* TiBr₂ on the Si/Ti-terminated C54 TiSi₂(131) surface (a < b < c setting): rev-vdW-DF2 d_min(Ti–Si), adsorbate Ti to surface Si 2.53 Å, shortest bond from adsorbate Ti to surface Ti 2.97 Å, d_min(Br–Ti), adsorbate Br to surface Ti 2.59 Å, intramolecular Ti–Br bond length of the adsorbed species 2.51 Å